Computed values

1. Mo0.25W0.75S2/WSe2 van der Waals heterostructure: HSE06 with r2SCAN's spin-orbit shift computed E_g(bottom layer) 1.72 eV, computed E_g(top layer) 2.05 eV
2. YOBr/SbI3 van der Waals heterostructure: HSE06 with r2SCAN's spin-orbit shift computed E_g(bottom layer) 2.42 eV, computed E_g(top layer) 5.89 eV